We ran PBEsol+DMFT on trigonal Br₆CdMn₂ in P3̄1m, #162 and found that its computed electronic band gap is 3.4 eV. When a neutral Mg vacancy defect in cubic AgMg₂Ni in Fm3̄m, #225 (pure-element reservoirs, 32-atom supercell) is calculated with HSE06 hybrid DFT (remark: doubtful: it includes the strain energy of another functional's geometry), the formation energy E_f is 2.0 eV. When monoclinic AsP₂Sr in Cm, #8 is calculated with DFT (PBEsol), the formation energy per atom is -0.6 eV/atom. We ran HSE06 hybrid DFT on a neutral O vacancy defect (site 2 of 3) in monoclinic NaO₆RuSr₂ in P2₁/c, #14 (40-site supercell) (remark: doubtful) and found that its computed largest energy gap near the Fermi level is 0.677 eV. We ran r2SCAN+rVV10 on CrB-type BMn (001) (film 8.8 angstroms in thickness) and found that its mean density of states in a window of roughly ±0.2 eV centred on EF is 0.336 states/eV per atom, its spin polarization P close to the Fermi level is -4.86 % and its max. atomic spin moment ms is 3.120 Bohr magnetons. When substitutional Pb on the Mg site in cubic AgMgSr₂ in Fm3̄m, #225 (1 of 8 replaced) is calculated with r2SCAN meta-GGA, the mean density of states in a window of roughly ±0.4 eV centred on EF is 0.748 states/eV per atom. We ran DFT (PBEsol) on rhombohedral Al₇Pd₂Y₃ in R3̄m, #166 and found that its mean density of states in a window of roughly ±0.4 eV centred on EF is 0.499 states/eV per atom. When tetragonal AlCr₄Nb₅ (110) in P4/mmm, #123 (film 8.8 angstroms in thickness) is calculated with HISS, the computed electronic band gap is 0.0 eV. We ran HSE06 hybrid DFT on rhombohedral SiTi₅ (101̄0) in R32, #155 (film 5.7 angstroms in thickness) (remark: doubtful: it includes the strain energy of another functional's geometry) and found that its surface energy is 2.3 J/m^2. We ran WC on monoclinic CSi₇ in Pm, #6 and found that its mean density of states in a window of roughly ±0.4 eV centred on EF is 0.104 states/eV per atom. We ran SevenNet-l3i5 (machine-learned potential) on tetragonal BCaCo₂P (100) in I4mm, #107 (film 3.6 angstroms in thickness) and found that its surface energy is 1.8 J/m^2. When a 2D sheet of monoclinic HfS₂Se₂Ti in Pm, #6 (3 layers thick) is calculated with r2SCAN+D3(BJ), the E_vac − E_CBM is 5.6 eV.